Calculations on BaAl(BO3)F2 [P63/m] with diffusion Monte Carlo on cohesion (with LDA's fixed nodes, against r²SCAN) yield a ΔE_coh (DMC − DFT) of -0.06 eV/atom.

With diffusion Monte Carlo on cohesion (with LDA's fixed nodes, against r²SCAN), we obtain for Ca2Zr3O8 [C2/m] a ΔE_coh (DMC − DFT) of 0.03 eV/atom.

Calculations on As2Se5 [P21/c] with diffusion Monte Carlo on cohesion (with LDA's fixed nodes, against r²SCAN) yield a ΔE_coh (DMC − DFT) of -0.08 eV/atom.

With diffusion Monte Carlo on cohesion (with LDA's fixed nodes, against r²SCAN+rVV10), we obtain for Sr3Al2As4 [C2/c] a ΔE_coh (DMC − DFT) of -0.22 eV/atom.

Calculations on Li2SrCl4 [I-4] with diffusion Monte Carlo on cohesion (with LDA's fixed nodes, against r²SCAN) yield a ΔE_coh (DMC − DFT) of 0.06 eV/atom.

With diffusion Monte Carlo on cohesion (with LDA's fixed nodes, against r²SCAN), we obtain for Ba3Sr4O7 [Immm] a ΔE_coh (DMC − DFT) of -0.05 eV/atom.

Calculations on forsterite (Mg2SiO4) [Pnma] with diffusion Monte Carlo on cohesion (with LDA's fixed nodes, against r²SCAN) yield a ΔE_coh (DMC − DFT) of -0.05 eV/atom.

With diffusion Monte Carlo on cohesion (with LDA's fixed nodes, against r²SCAN), we obtain for Na2B2Se7 [C2/c] a ΔE_coh (DMC − DFT) of 0.01 eV/atom.

Calculations on LiSbTeO6 [R3] with diffusion Monte Carlo on cohesion (with LDA's fixed nodes, against r²SCAN) yield a ΔE_coh (DMC − DFT) of -0.13 eV/atom.

With diffusion Monte Carlo on cohesion (with LDA's fixed nodes, against r²SCAN+rVV10), we obtain for BaAlBO4 [Cm] a ΔE_coh (DMC − DFT) of -0.21 eV/atom.

Calculations on TeS2 [R-3m] with diffusion Monte Carlo on cohesion (with LDA's fixed nodes, against r²SCAN+rVV10) yield a ΔE_coh (DMC − DFT) of -0.32 eV/atom.

Calculations on Ba3As2O6 [P-1] with diffusion Monte Carlo on cohesion (with LDA's fixed nodes, against r²SCAN) yield a ΔE_coh (DMC − DFT) of -0.04 eV/atom.

With diffusion Monte Carlo on cohesion (with LDA's fixed nodes, against r²SCAN), we obtain for orthorhombic YAlO3 a ΔE_coh (DMC − DFT) of 0.05 eV/atom.

Calculations on Rb7O3F [Cmcm] with diffusion Monte Carlo on cohesion (with LDA's fixed nodes, against r²SCAN) yield a ΔE_coh (DMC − DFT) of 0.06 eV/atom.

With diffusion Monte Carlo on cohesion (with LDA's fixed nodes, against r²SCAN), we obtain for Sr2NI [R-3m] a ΔE_coh (DMC − DFT) of 0.02 eV/atom.

Calculations on (ClOF2)(PF6) [Pna21] with diffusion Monte Carlo on cohesion (with LDA's fixed nodes, against r²SCAN+rVV10) yield a ΔE_coh (DMC − DFT) of -0.21 eV/atom.

With diffusion Monte Carlo on cohesion (with LDA's fixed nodes, against r²SCAN), we obtain for wurtzite-derived Mg2PN3 a ΔE_coh (DMC − DFT) of -0.04 eV/atom.

With diffusion Monte Carlo on cohesion (with LDA's fixed nodes, against r²SCAN), we obtain for X2 phase Y2SiO5 a ΔE_coh (DMC − DFT) of 0.11 eV/atom.

Calculations on BaSrAl4O8 [Imm2] with diffusion Monte Carlo on cohesion (with LDA's fixed nodes, against r²SCAN) yield a ΔE_coh (DMC − DFT) of -0.03 eV/atom.

Calculations on double perovskite NaBa2IO6 with diffusion Monte Carlo on cohesion (with LDA's fixed nodes, against r²SCAN) yield a ΔE_coh (DMC − DFT) of -0.14 eV/atom.

Calculations on Ba2Mg3H10 [C2/m] with diffusion Monte Carlo on cohesion (with LDA's fixed nodes, against r²SCAN+rVV10) yield a ΔE_coh (DMC − DFT) of -0.10 eV/atom.

Calculations on Ca(SH)2 [Pnnm] with diffusion Monte Carlo on cohesion (with LDA's fixed nodes, against r²SCAN) yield a ΔE_coh (DMC − DFT) of -0.01 eV/atom.

Calculations on Ca(OH)Cl [P63mc] with diffusion Monte Carlo on cohesion (with LDA's fixed nodes, against r²SCAN+rVV10) yield a ΔE_coh (DMC − DFT) of -0.13 eV/atom.

With diffusion Monte Carlo on cohesion (with LDA's fixed nodes, against r²SCAN), we obtain for Rb3YF6 [I4/mmm] a ΔE_coh (DMC − DFT) of 0.07 eV/atom.

Calculations on rock-salt BaTe [Fm-3m] with diffusion Monte Carlo on cohesion (with LDA's fixed nodes, against r²SCAN+rVV10) yield a ΔE_coh (DMC − DFT) of -0.18 eV/atom.

Calculations on BaSiN2 [Cmce] with diffusion Monte Carlo on cohesion (with LDA's fixed nodes, against r²SCAN) yield a ΔE_coh (DMC − DFT) of -0.01 eV/atom.

With diffusion Monte Carlo on cohesion (with LDA's fixed nodes, against r²SCAN), we obtain for K6SrBr8 [Fm-3m] a ΔE_coh (DMC − DFT) of 0.10 eV/atom.

With diffusion Monte Carlo on cohesion (with LDA's fixed nodes, against r²SCAN), we obtain for Ca5Al2Si3O14 [P1] a ΔE_coh (DMC − DFT) of -0.02 eV/atom.

Calculations on CdAl2O(BO3)2 [R32] with diffusion Monte Carlo on cohesion (with LDA's fixed nodes, against r²SCAN) yield a ΔE_coh (DMC − DFT) of -0.01 eV/atom.

With diffusion Monte Carlo on cohesion (with LDA's fixed nodes, against r²SCAN), we obtain for CaIF [P4/nmm] a ΔE_coh (DMC − DFT) of 0.03 eV/atom.

Calculations on (ClOF2)(AsF6) [Pna21] with diffusion Monte Carlo on cohesion (with LDA's fixed nodes, against r²SCAN+rVV10) yield a ΔE_coh (DMC − DFT) of -0.13 eV/atom.

With diffusion Monte Carlo on cohesion (with LDA's fixed nodes, against r²SCAN), we obtain for Na2SiO3 [Cmc21] a ΔE_coh (DMC − DFT) of 0.04 eV/atom.